Calculated properties

## Ta3VO10 (P1)
PBEsol+U results
remark: doubtful: it includes the strain energy of another functional's geometry
mixing energy relative to Ta2O5 and V2O5 in the C2/c structure: 17.71 meV atom⁻¹

## TaV3O10 (No. 1)
PBEsol+U results
remark: doubtful: it includes the strain energy of another functional's geometry
mixing energy relative to Ta2O5 and V2O5 in the C2/c structure: 7.305 meV atom⁻¹